According to r2SCAN+rVV10, europium indium arsenide (EuIn2As2) (space group P6_3/mmc, no. 194) has an electrons per atom (filled shells, As 4s) of 1.5, a band centre from the Fermi level (filled shells, As 4s) of -11.78 eV, an electrons per atom (filled shells, As 4p) of 3.8 and a band centre from the Fermi level (filled shells, As 4p) of -3.61 eV. At the r2SCAN+U level, cesium lithium molybdenum fluoride (Cs2LiMoF6) (space group Fm-3m, no. 225) shows an electrons per atom (filled shells, Cs 5p) of 5.9, a band centre from the valence band top (filled shells, Cs 5p) of -6.44 eV, an electrons per atom (filled shells, Mo 4d) of 3.9, a band centre from the valence band top (filled shells, Mo 4d) of -2.30 eV, an electrons per atom (filled shells, F 2p) of 5.7 and a band centre from the valence band top (filled shells, F 2p) of -3.73 eV. According to r²SCAN, calcium platinum boride (CaPt3B) (space group P-6m2, no. 187) has an electrons per atom (filled shells, Pt 5d) of 9.0, a band centre from the Fermi level (filled shells, Pt 5d) of -3.93 eV, an electrons per atom (filled shells, B 2p) of 2.6 and a band centre from the Fermi level (filled shells, B 2p) of -5.45 eV. According to r²SCAN, La2AgAu4Al3 intermetallic (space group P-4m2, no. 115) has an electrons per atom (filled shells, Au 5d) of 9.6, a band centre from the Fermi level (filled shells, Au 5d) of -5.21 eV, an electrons per atom (filled shells, Al 3p) of 2.4 and a band centre from the Fermi level (filled shells, Al 3p) of -2.88 eV. According to r2SCAN+rVV10, cobalt gold telluride (CoAuTe4) (space group P2/m, no. 10) has an electrons per atom (filled shells, Te 5p) of 4.2 and a band centre from the Fermi level (filled shells, Te 5p) of -3.57 eV. At the r2SCAN+rVV10 level, CsRbBi intermetallic (space group R3m, no. 160) shows an electrons per atom (filled shells, Bi 6p) of 4.3 and a band centre from the valence band top (filled shells, Bi 6p) of -0.95 eV. According to r2SCAN+U, zinc chromium oxide (Zn2Cr2O7) (space group C2/c, no. 15) has an electrons per atom (filled shells, Zn 3d) of 9.9, a band centre from the Fermi level (filled shells, Zn 3d) of -5.95 eV, an electrons per atom (filled shells, Cr 3d) of 3.9, a band centre from the Fermi level (filled shells, Cr 3d) of -4.95 eV, an electrons per atom (filled shells, O 2p) of 4.9 and a band centre from the Fermi level (filled shells, O 2p) of -4.41 eV. According to r2SCAN+rVV10, C20H14N2O (space group P-1) has an electrons per atom (filled shells, C 2p) of 2.8, a band centre from the valence band top (filled shells, C 2p) of -4.78 eV, an electrons per atom (filled shells, H 1s) of 0.7, a band centre from the valence band top (filled shells, H 1s) of -5.75 eV, an electrons per atom (filled shells, O 2p) of 4.6 and a band centre from the valence band top (filled shells, O 2p) of -3.45 eV.